Relaxed structures from a DFT study of As on O's site in HfZrO4 (P21)

They can include metastable forms and reference structures, such as a clean host or a free molecule. Learned potentials proposed many of the starting structures, and made any amorphous part.

A periodic cell (AsHf16O63Zr16, charge +1), relaxed in r2SCAN with forces of up to 0.46 eV/Å left:
96
Lattice="-0.0046 0 10.5321 10.0993 0 5.2652 -0.0023 10.1551 5.266" pbc="T T T"
Zr 1.097 2.811 2.483
As 2.085 0.455 2.556
O 2.866 3.304 3.389
O 0.141 1.39 3.934
O 0.188 6.393 3.883
O 5.337 1.323 3.971
O 0.152 3.911 4.069
O 2.773 0.624 4.376
O 7.956 0.684 4.596
O 2.85 5.832 4.553
Hf 3.895 2.593 5.104
Hf 1.086 0.006 5.503
Hf 6.275 0.019 5.525
Hf 1.179 5.136 5.459
O 7.196 3.229 5.928
O 2.15 8.347 5.884
O 2.185 3.277 5.958
O 9.956 1.338 6.445
O 4.86 6.316 6.443
O 4.803 1.264 6.471
O 4.84 3.804 6.646
O 2.155 0.727 7.142
O 7.227 0.732 7.222
O 7.199 5.728 7.152
O 2.163 5.812 7.183
Zr 1.165 2.576 7.724
Zr 6.216 2.569 7.746
Zr 6.305 7.51 7.716
Zr 1.256 7.738 7.721
Zr 3.855 0.002 8.066
Zr 8.975 0.05 8.061
Zr 3.85 5.098 8.068
Zr 8.908 5.148 8.082
Zr 4.414 10.047 8.067
O 2.877 3.235 8.614
O 7.932 3.277 8.6
O 3.097 8.142 8.56
O 7.979 8.258 8.572
O 0.157 1.275 9.089
O 5.196 1.261 9.117
O 5.255 6.306 9.13
O 0.215 6.388 9.115
O 0.192 3.827 9.305
O 5.229 3.791 9.331
O 0.165 8.913 9.344
O 5.398 8.823 9.399
O 7.907 0.772 9.842
O 7.878 5.821 9.828
O 2.785 0.734 9.925
O 2.872 5.774 9.864
Hf 3.836 2.538 10.378
Hf 8.91 2.595 10.365
Hf 3.878 7.597 10.364
Hf 8.901 7.614 10.375
Hf 1.143 5.121 10.658
Hf 6.192 5.077 10.697
O 2.161 3.304 11.249
O 7.216 3.273 11.237
O 2.191 8.363 11.204
O 7.236 8.341 11.252
O 4.896 1.267 11.705
O 4.846 6.345 11.738
O 9.909 6.385 11.749
O 9.83 1.295 11.765
O 9.828 8.91 11.848
O 4.83 3.806 11.929
O 9.911 3.839 11.917
O 4.868 8.901 11.956
O 7.202 5.775 12.447
O 7.092 0.637 12.515
O 2.102 5.759 12.461
Zr 6.236 2.596 12.982
Zr 1.178 7.621 12.976
Zr 6.24 7.623 13.003
Zr 8.857 0.007 13.304
Zr 3.846 5.104 13.32
Zr 8.938 5.128 13.312
O 7.942 3.247 13.857
O 2.88 8.327 13.854
O 7.932 8.376 13.869
O 5.225 6.351 14.388
O 0.157 8.895 14.527
O 5.22 3.829 14.57
O 5.226 8.887 14.587
O 7.9 5.824 15.075
Hf 8.905 2.562 15.611
Hf 3.865 7.601 15.616
Hf 8.923 7.621 15.597
Hf 1.021 10.114 15.825
Hf 6.213 5.064 15.929
Hf 6.255 10.142 15.898
O 7.293 8.357 16.491
O 9.89 6.398 16.997
O 9.803 3.898 17.129
O 4.967 8.799 17.138
O 9.921 8.917 17.188

A periodic cell (AsHf16O63Zr16, charge +3), relaxed in r2SCAN with forces of up to 0.31 eV/Å left:
96
Lattice="-0.0046 0 10.5321 10.0993 0 5.2652 -0.0023 10.1551 5.266" pbc="T T T"
O 0.067 1.302 1.21
Zr 1.173 2.953 2.406
As 1.673 0.44 2.808
O 2.92 3.271 3.38
O 0.363 1.265 3.745
O 5.288 1.302 3.947
O 0.156 6.345 3.891
O 0.165 3.85 4.059
O 2.764 0.547 4.369
O 2.821 5.873 4.536
O 7.967 0.697 4.615
Hf 3.916 2.615 5.13
Hf 6.264 0.028 5.498
Hf 1.17 5.115 5.453
O 7.217 3.235 5.933
O 2.203 3.291 5.952
O 2.223 8.463 5.969
O 4.863 6.344 6.445
O 4.821 1.282 6.477
O 4.85 3.828 6.631
O 7.203 5.759 7.148
O 2.189 0.719 7.158
O 7.222 0.743 7.205
O 2.166 5.852 7.162
Zr 1.181 2.569 7.712
Zr 6.223 2.593 7.728
Zr 6.293 7.547 7.71
Zr 1.2 7.702 7.727
Zr 3.85 5.118 8.047
Zr 3.893 0.017 8.087
Zr 8.888 5.122 8.074
Zr 4.285 10.063 8.082
O 2.895 3.262 8.593
O 7.951 3.251 8.599
O 3.036 8.287 8.556
O 7.955 8.29 8.595
O 0.162 1.252 9.061
O 5.251 1.283 9.149
O 0.188 6.368 9.099
O 5.232 6.358 9.131
O 0.207 3.81 9.29
O 5.249 3.827 9.305
O 5.376 8.896 9.32
O 0.113 8.872 9.415
O 7.971 0.766 9.822
O 2.846 5.846 9.822
O 7.863 5.816 9.817
O 2.822 0.771 9.895
Hf 3.875 2.564 10.345
Hf 3.877 7.617 10.343
Hf 8.881 2.597 10.379
Hf 8.885 7.603 10.374
Hf 1.139 5.137 10.618
Hf 6.263 0.01 10.66
Hf 6.182 5.1 10.693
Hf 1.121 10.041 10.887
O 2.201 3.328 11.201
O 7.243 3.286 11.236
O 7.219 8.362 11.249
O 2.191 8.284 11.255
O 9.881 1.268 11.688
O 4.812 6.357 11.738
O 9.905 6.369 11.747
O 4.818 1.259 11.765
O 4.86 3.815 11.915
O 9.911 3.82 11.912
O 4.848 8.911 11.921
O 9.834 8.877 11.853
O 7.183 5.784 12.44
O 7.129 0.702 12.482
O 2.067 5.647 12.487
Zr 6.232 2.597 12.995
Zr 1.192 7.549 13.042
Zr 6.192 7.614 12.986
Zr 3.866 5.1 13.326
Zr 8.917 5.108 13.302
Zr 8.839 10.077 13.311
O 7.952 3.232 13.874
O 7.902 8.336 13.866
O 2.866 8.367 13.89
O 5.216 6.359 14.394
O 5.242 3.832 14.57
O 0.162 8.852 14.55
O 5.236 8.901 14.593
O 7.897 5.813 15.069
Hf 8.927 2.546 15.599
Hf 3.869 7.618 15.625
Hf 8.905 7.58 15.635
Hf 1.094 10.089 15.777
Hf 6.221 5.078 15.931
O 7.297 8.4 16.498
O 9.9 6.378 16.996
O 9.799 3.89 17.097
O 4.963 8.85 17.163
O 9.941 8.873 17.271
Zr 8.851 10.149 18.575

A periodic cell (AsHf16O63Zr16, charge +3), relaxed in r2SCAN with forces of up to 0.44 eV/Å left:
96
Lattice="-0.0046 0 10.5321 10.0993 0 5.2652 -0.0023 10.1551 5.266" pbc="T T T"
O 0.068 1.29 1.208
Zr 1.147 2.811 2.437
Zr 4.391 0.012 2.797
As 1.862 0.055 2.851
O 2.914 3.206 3.352
O 0.423 1.234 3.778
O 0.155 6.337 3.879
O 5.361 1.352 3.985
O 0.188 3.829 4.041
O 2.821 0.542 4.471
O 2.818 5.854 4.531
O 7.987 0.674 4.63
Hf 3.91 2.598 5.129
Hf 1.171 5.101 5.44
Hf 6.281 0.023 5.519
O 7.229 3.245 5.937
O 2.205 3.291 5.957
O 2.18 8.428 5.971
O 4.847 6.349 6.446
O 4.832 1.282 6.491
O 4.85 3.823 6.635
O 7.203 5.769 7.143
O 2.173 0.733 7.184
O 7.257 0.741 7.213
O 2.16 5.853 7.15
Zr 1.171 2.572 7.729
Zr 6.234 2.587 7.727
Zr 1.092 7.617 7.705
Zr 6.284 7.556 7.706
Zr 3.847 5.114 8.042
Zr 3.883 0.021 8.091
Zr 8.889 5.111 8.064
O 2.957 8.503 8.503
O 7.963 3.242 8.6
O 2.877 3.289 8.615
O 7.946 8.29 8.589
O 0.167 1.25 9.072
O 5.249 1.288 9.141
O 0.148 6.328 9.099
O 5.197 6.378 9.116
O 0.198 3.797 9.316
O 5.247 3.839 9.3
O 5.362 8.896 9.34
O 0.088 8.833 9.45
O 7.986 0.765 9.837
O 7.855 5.812 9.804
O 2.804 5.935 9.779
O 2.825 0.773 9.909
Hf 3.874 2.574 10.345
Hf 8.901 2.587 10.373
Hf 8.867 7.602 10.355
Hf 3.884 7.658 10.363
Hf 6.275 0.013 10.643
Hf 1.155 5.119 10.636
Hf 6.175 5.116 10.684
Hf 1.107 10.081 10.887
O 2.202 3.31 11.236
O 7.258 3.299 11.23
O 7.2 8.332 11.241
O 2.199 8.32 11.255
O 4.863 1.31 11.736
O 9.861 1.276 11.721
O 4.798 6.38 11.718
O 9.882 6.351 11.733
O 9.794 8.86 11.847
O 4.859 3.839 11.904
O 9.916 3.817 11.912
O 4.852 8.917 11.941
O 7.162 5.767 12.446
O 7.1 0.683 12.505
O 2.096 5.693 12.463
Zr 6.251 2.631 12.984
Zr 1.186 7.563 13.029
Zr 6.204 7.62 13.001
Zr 3.853 5.096 13.317
Zr 8.888 5.075 13.307
Zr 8.911 10.104 13.333
O 7.963 3.212 13.88
O 7.902 8.35 13.87
O 2.853 8.372 13.9
O 5.197 6.365 14.388
O 5.224 3.842 14.566
O 0.153 8.852 14.553
O 5.228 8.905 14.599
O 7.867 5.805 15.061
Hf 8.937 2.524 15.624
Hf 3.857 7.625 15.626
Hf 8.877 7.562 15.646
Hf 1.097 10.081 15.788
Hf 6.201 5.075 15.934
O 7.283 8.4 16.499
O 9.902 6.357 16.989
O 9.839 3.859 17.139
O 4.955 8.868 17.158
O 9.934 8.876 17.274
Zr 8.851 10.152 18.582

A periodic cell (AsHf16O63Zr16, charge +4, atomic moments summing to 0.7 μB), relaxed in r2SCAN with forces of up to 0.26 eV/Å left:
96
Lattice="-0.0046 0 10.5321 10.0993 0 5.2652 -0.0023 10.1551 5.266" pbc="T T T"
O 0.09 1.316 1.188
Zr 1.134 2.876 2.382
As 1.712 0.203 2.984
O 2.9 3.189 3.341
O 0.402 1.242 3.736
O 0.142 6.324 3.888
O 5.296 1.315 3.962
O 0.168 3.817 4.031
O 2.775 0.545 4.455
O 2.806 5.854 4.522
O 7.96 0.697 4.623
Hf 3.901 2.609 5.131
Hf 1.156 5.079 5.425
Hf 6.248 0.035 5.502
O 7.212 3.241 5.934
O 2.181 3.267 5.944
O 2.225 8.443 5.987
O 4.848 6.343 6.447
O 4.806 1.284 6.488
O 4.834 3.827 6.623
O 2.158 5.81 7.141
O 2.184 0.731 7.215
O 7.21 0.769 7.203
O 7.184 5.745 7.152
Zr 1.163 2.583 7.733
Zr 6.214 2.607 7.721
Zr 6.298 7.538 7.708
Zr 1.17 7.565 7.689
Zr 3.861 5.106 8.047
Zr 3.902 0.017 8.106
Zr 8.869 5.112 8.071
Zr 4.327 10.099 8.058
O 2.942 8.437 8.545
O 7.944 3.247 8.609
O 2.884 3.275 8.604
O 7.94 8.294 8.611
O 0.158 1.248 9.068
O 0.15 6.356 9.095
O 5.201 6.374 9.129
O 5.26 1.288 9.156
O 0.192 3.81 9.297
O 5.239 3.841 9.296
O 5.355 8.892 9.327
O 0.201 8.905 9.393
O 7.991 0.744 9.829
O 7.843 5.835 9.812
O 2.8 5.918 9.781
O 2.838 0.767 9.918
Hf 3.874 2.569 10.341
Hf 8.873 2.585 10.383
Hf 3.869 7.637 10.357
Hf 8.873 7.601 10.372
Hf 1.139 5.131 10.621
Hf 6.272 0.006 10.659
Hf 6.171 5.107 10.687
Hf 1.112 10.055 10.992
O 2.191 3.318 11.205
O 7.237 3.29 11.233
O 2.197 8.295 11.291
O 7.257 8.403 11.288
O 9.857 1.271 11.724
O 4.796 6.37 11.731
O 9.893 6.354 11.729
O 4.822 1.276 11.761
O 4.852 3.822 11.902
O 9.896 3.818 11.904
O 4.855 8.911 11.928
O 9.899 8.889 11.907
O 7.169 5.79 12.435
O 7.107 0.695 12.492
O 2.062 5.635 12.481
Zr 6.226 2.61 12.994
Zr 6.187 7.609 12.996
Zr 1.192 7.528 13.06
Zr 3.852 5.078 13.317
Zr 8.882 5.088 13.305
Zr 8.794 10.074 13.297
O 7.94 3.234 13.879
O 7.926 8.335 13.88
O 2.858 8.368 13.905
O 5.201 6.351 14.385
O 5.216 3.832 14.564
O 0.151 8.842 14.575
O 5.244 8.894 14.595
O 7.882 5.828 15.075
Hf 8.924 2.536 15.608
Hf 3.865 7.609 15.621
Hf 8.913 7.583 15.637
Hf 1.109 10.087 15.784
Hf 6.209 5.076 15.924
O 7.306 8.392 16.503
O 9.899 6.37 16.988
O 9.802 3.884 17.11
O 4.971 8.851 17.164
O 9.929 8.86 17.288
Zr 8.833 10.15 18.598
